crystal  space group  system  method  remark  result
sodium titanium selenide NaTi5Se8  C2/m, No. 12  -  GFN1-xTB (tight binding)  doubtful: it relaxed to a cell whose proportions differ from the given one's by over 8%  density of states within about 0.4 eV of the Fermi level 2.071 states/eV per atom
Cs4CrSe2S2  C2  -  HSE06  -  largest spin moment on one atom 2.332 μB; energy of mixing from Cs4CrSe4 and Cs4CrS4 in the I-42m structure 0.013 meV/atom
InGa3P3Sb  Pm, No. 6  neutral antisite gallium on the indium sublattice (GaIn), 32-atom cell  HSE06  -  calculated widest gap near the Fermi level 0.595 eV; calculated gap between filled and empty levels 0.595 eV
barium iridium oxide BaIrO4  C2/c, No. 15  -  vdW-DF-C09  -  density of states within about 0.4 eV of the Fermi level 0.511 states/eV per atom; spin polarisation near the Fermi level 33.20 %; largest spin moment on one atom 0.442 μB
zirconium titanium niobium nitride Zr2Ti3NbN6  P3m1, No. 156  bismuth-for-zirconium substitution (BiZr) (site 1 of 2), 1 in 8  r²SCAN  -  substitution energy 7.93 eV
Co3NiCu2  P-6m2  -  r²SCAN  -  calculated band gap 0.00 eV
Sr3Au2Sn2 intermetallic  C2/m, No. 12  (001) surface plane, 7.6 Å film  r2SCAN+D3(BJ)-ATM  -  surface energy 0.82 J/m2
chalcopyrite MgSiAs2  -  lutetium-for-magnesium substitution (LuMg), 1 in 16  r2SCAN+D3(BJ)  doubtful: it includes the strain energy of another functional's geometry  substitution energy 0.65 eV
Ca2Al2O5  Ima2  Nb substituting for Ca, 1 in 8  DD-r2SCANH  doubtful  calculated widest gap near the Fermi level 3.604 eV
calcium silver gallium selenide Ca2AgGaSe4  I-42m, No. 121  -  HSE06  -  bulk modulus 40 GPa
ZrNb2Al  P4/mmm  neutral Nb interstitial, 32-atom cell  OFR2  -  density of states within about 0.4 eV of the Fermi level 0.797 states/eV per atom
ordered Mg0.375Cd0.625Te  Pm, No. 6  neutral magnesium vacancy (VMg) (site 3 of 3), 32-atom cell  rev-vdW-DF2  doubtful: the moment doesn't fit the electron count, so bands are partly filled on this k-mesh  net spin moment of the cell 1.786 μB; largest spin moment on one atom 0.276 μB
lithium nickel silicide LiNi2Si  -  (110)-oriented slab, about 10 Å thick, with Cu for the outermost Li  HSE06  -  calculated band gap 0.00 eV
ScHfN2  P4/mmm  -  r2SCAN+D3(BJ)+SOC  -  density of states within about 0.2 eV of the Fermi level 0.205 states/eV per atom; mean Fermi velocity 9.327 10⁵ m/s
iron silicide FeSi2  P4/mmm, No. 123  (110) surface plane, 7.6 Å film  PBEsol  -  density of states within about 0.2 eV of the Fermi level 0.678 states/eV per atom
magnesium lead selenide MgPbSe2  C2/m, No. 12  bromine-for-selenium substitution (BrSe) (next to 3 Mg and 3 Pb), 1 in 16  SevenNet-l3i5 (machine-learned potential)  -  substitution energy -0.51 eV
Hf5Nb3In4  Cm  -  r2SCAN+D3(BJ)+SOC  -  calculated band gap 0.00 eV
Sn3Si5  P-4m2  neutral Si vacancy (next to 2 Si and 2 Sn), 32-atom cell, Sn-rich  PBEsol  -  formation energy 2.25 eV
palladium platinum cobalt germanide PdPtCo2Ge2  P4mm, No. 99  -  r2SCAN+rVV10  -  density of states within about 0.4 eV of the Fermi level 0.601 states/eV per atom; spin polarisation near the Fermi level -68.81 %; largest spin moment on one atom 1.093 μB
Mn3Co intermetallic  P63/mmc, No. 194  iron-for-manganese substitution (FeMn), 1 in 18  r²SCAN  -  lattice constant a 4.914 Å; lattice constant c 3.904 Å; mean distance from the doped site to its 12 nearest neighbours 2.426 Å; change in volume per atom -0.228 %
GaAlPSb  P-4m2, No. 115  silicon-for-phosphorus substitution (SiP) (next to 4 Al), 1 in 8  LAK  doubtful: it includes the strain energy of another functional's geometry  substitution energy 1.99 eV
GaB2P2Sb(11-20) surface  P3m1, No. 156  3.6 Å film  PBEsol  -  surface energy 0.70 J/m2
Cd3Zn3Te3SSe2  Cm  -  PBEsol  -  formation energy -0.48 eV/atom
NbCo3 intermetallic  R-3m, No. 166  (0001) surface plane, 14.4 Å film  r²SCAN  -  calculated band gap 0.00 eV